Calculated properties

compound	case	theory	remark	mean static electronic polarizability [Å³]
gaseous AuMe(CO)	name: carbonyl(methyl)gold	ωB97M-V without VV10//ωB97X-D3(BJ)	not checked against measurements	9.06
gaseous SeO2Cl2	name: dichlorodioxoselenium	ωB97M-V without VV10//ωB97X-D3(BJ)	not checked against measurements	9.77
gaseous GaH3(AsH3)	name: (arsine)trihydridogallium	ωB97M-V without VV10//ωB97X-D3(BJ)	not checked against measurements	10.5
gaseous Ni(CO)(PF3)	name: carbonyl(trifluorophosphine)nickel	ωB97M-V without VV10//ωB97X-D3(BJ)	not checked against measurements	10.5